Compound; Symmetry; System; Method; Theoretical band gap [eV]
ordered Zr0.5Ti0.5Pd; P4/mmm; (110)-oriented surface, d_slab = 10.8 Å; HSEsol; 0.00
Sr2Sb2Te; I4/mmm; (101) surface, 8.3 Å film; HISS; 0.75